Computed values

Q: What does DFT (LDA) give for orthorhombic Ca₂RhIr₃Sn₄ (#21)?
A: The N(E) within ~0.4 eV of E_F is 0.509 states/eV per atom.

Q: What does AM05 give for the Se_N defect in tetragonal Mn₃N₂ (#139) (1 of 16 replaced)?
A: The N(E) within ~0.4 eV of E_F is 0.687 states/eV per atom, the DOS spin polarization near E_F is -4.07 %, the M_tot per cell is 2.528 μ_B and the maximum local spin moment is 2.971 μ_B.

Task: estimate the hybrid DFT (HSE06) result for a substitutional vanadium impurity at the Zr site (site 1 of 3) in trigonal Zr₃MoAl₂N₂ (#156) (1 of 12 replaced).
Answer: N(E) within ~0.4 eV of E_F 0.354 states/eV per atom

Task: estimate the DFT (r2SCAN) result for tetragonal TaNi₂Ge₃ (#123).
Answer: N(E) within ~0.4 eV of E_F 0.586 states/eV per atom